{"formula": "I41md TaP(001) on Pm-3m LaSn3(100)", "xc": "r2SCAN+rVV10", "remark": "the work of separation and contact potential missed their lab checks", "work of separation [J/m²]": 1.79}
{"formula": "rutile GeO2", "sg": "P42/mnm", "case": "Ge vacancy, in the growth that favours it most", "xc": "r2SCAN with HSE06 band edges", "formation energy with Fermi level at valence band top (charge 0) [eV]": 8.79, "formation energy with Fermi level at valence band top (charge -3) [eV]": 13.98, "formation energy with Fermi level at valence band top (charge -4) [eV]": 16.48}
{"formula": "Al1 Mo1 O6 Sr2", "sg": "I4/mmm", "xc": "r2SCAN+U", "rms displacement along one axis at 0 K (Sr) [Å]": 0.040, "rms displacement along one axis at 0 K (Al) [Å]": 0.042, "rms displacement along one axis at 0 K (Mo) [Å]": 0.029, "rms displacement along one axis at 0 K (O) [Å]": 0.058}
{"formula": "cubic VO", "xc": "r2SCAN0", "formation energy [eV/atom]": -2.95, "measured": "formation enthalpy -431.8 kJ/mol (face-centred cubic, 298 K)"}
{"formula": "N40O20Si40 glass", "case": "F on the N site", "xc": "HSE06", "remark": "this method missed its lab check in oxides; a learned potential made the glass; only 2 of 6 sites gave a value", "standard deviation over sites of the vertical level above valence band (charge -1 to 0) [eV]": 0.21}
{"formula": "Sr3CaZn2", "sg": "P4mm", "xc": "r2SCAN", "net magnetic moment [μB/atom]": 0.00}
{"formula": "PrInO3", "sg": "Pnma", "case": "In on Pr's site, in the growth that favours it most", "xc": "r2SCAN with HSE06 band edges", "remark": "further charges may be stable", "formation energy with Fermi level in mid gap [eV]": 0.86}
{"formula": "Ca3Ir4Ge13", "sg": "Pm-3n", "xc": "r2SCAN", "quadrupole coupling size (Ir) [MHz]": 175, "highest NQR line (Ir) [MHz]": 87.4}
{"formula": "Ca4Ag3F12", "sg": "Im-3", "xc": "r2SCAN", "spin wave stiffness [meV Å²]": 25, "exchange stiffness [pJ/m]": 0.03}
{"formula": "Ac1 S1 Sb1", "sg": "P4/nmm", "xc": "r2SCAN+rVV10", "daylight through a 10 nm film [%]": 59}
{"formula": "As1 Mn1 O6 Sr1", "sg": "P312", "xc": "HSE06", "sizes of the largest moments within atomic spheres (Mn) [μB]": 2.56, "sizes of the largest moments within atomic spheres (O) [μB]": 0.17}
{"formula": "Cl3 Zr1", "sg": "P6_3/mcm", "xc": "HSE06", "spin moment of Zr [μB]": 0.26}
{"formula": "rhombohedral LaOF", "sg": "R-3m", "xc": "r2SCAN with HSE06 band edges", "n type limit below conduction band [eV]": 0.52}
{"formula": "TiO2(100) (P4_2/mnm)/trigonal GeO2(10-11)", "xc": "r2SCAN+rVV10", "work of separation [J/m²]": 0.98, "interface dipole [eV]": 0.12}
{"formula": "Al5 Ir1 Mg1", "sg": "P4/mmm", "case": "iridium-193 Mössbauer spectra", "xc": "r2SCAN", "quadrupole splitting (Ir) [mm/s]": 2.28, "field gradient Vzz (Ir) [×10²¹ V/m²]": 14.8, "field gradient's asymmetry (Ir)": 0.00}
{"formula": "MgPtIrO6", "sg": "P-31c", "case": "193Ir Mössbauer spectrum", "xc": "r2SCAN", "quadrupole splitting (Ir) [mm/s]": 1.00, "field gradient Vzz (Ir) [×10²¹ V/m²]": 6.47, "field gradient's asymmetry (Ir)": 0.04}
{"formula": "Br1 Cl3 Cu1 Ga1", "sg": "P1", "xc": "r2SCAN+rVV10", "rms displacement at 298 K (Br, a) [Å]": 0.165, "rms displacement at 298 K (Br, b) [Å]": 0.143, "rms displacement at 298 K (Br, c) [Å]": 0.175, "rms displacement at 298 K (Cl, a) [Å]": 0.157, "rms displacement at 298 K (Cl, b) [Å]": 0.159, "rms displacement at 298 K (Cl, c) [Å]": 0.149}
{"formula": "Ni4 Pt1 Zn3", "sg": "Pmma", "xc": "r2SCAN", "field gradient Vzz (Pt) [×10²¹ V/m²]": 3.78, "field gradient's asymmetry (Pt)": 0.41}
{"formula": "ordered Ta0.5Nb0.5Ni2Ir", "sg": "Amm2", "case": "iridium-193 Mössbauer spectra", "xc": "r2SCAN", "quadrupole splitting (Ir) [mm/s]": 2.40, "field gradient Vzz (Ir) [×10²¹ V/m²]": 15.5, "field gradient's asymmetry (Ir)": 0.19}
{"formula": "B6 Fe2 Sc1", "sg": "Immm", "xc": "r2SCAN with spin–orbit coupling", "magnetic anisotropy constant [MJ/m³]": 0.065, "magnetic anisotropy energy [meV per magnetic atom]": 0.016}
{"formula": "Hf2 Mn1 Ru1", "sg": "P4/mmm", "xc": "r2SCAN with spin–orbit coupling", "magnetic anisotropy constant [MJ/m³]": -0.35, "magnetic anisotropy energy [meV per magnetic atom]": -0.15}
{"formula": "La2 Sb2 Sr1", "sg": "P4/mbm", "case": "antimony-121 Mössbauer spectra", "xc": "r2SCAN+rVV10", "quadrupole coupling (Sb) [mm/s]": 0.64, "field gradient Vzz (Sb) [×10²¹ V/m²]": -1.47, "field gradient's asymmetry (Sb)": 0.51}
{"formula": "Ag1 Ni1 S3 Ti1", "sg": "P2_1/m", "xc": "r2SCAN with spin–orbit coupling", "magnetic anisotropy constant [MJ/m³]": 0.25, "magnetic anisotropy energy [meV per magnetic atom]": 0.17}
{"formula": "Sr7GeN6", "sg": "Pbcn", "case": "interstitial N, in equilibrium with the phases into which the crystal would decompose", "xc": "r2SCAN with HSE06 band edges", "remark": "further charges may be stable", "formation energy with Fermi level at valence band top (charge +3) [eV]": -0.54, "formation energy with Fermi level at valence band top (charge +2) [eV]": -0.14, "formation energy with Fermi level at valence band top (charge +1) [eV]": -0.30}